Simulation summary

the gas-phase dissociative ionization e⁻ + InH3(NHMe2) → InH3⁺ (as loosely held pieces) + HNMe2 + 2 e⁻ was studied in ωB97M-V//ωB97X-D3(BJ) (remark: not checked against measurements), where its thermochemical threshold energy at 0 K equals 10.54 eV.
gaseous AuCl(CO) (name: carbonylchlorogold) was studied in ωB97X-D3(BJ), where its Hirshfeld charge on the Au atom equals 0.28 e, its Hirshfeld charge on the Cl atom equals -0.35 e and its Hirshfeld charge on the carbonyl ligand equals 0.07 e.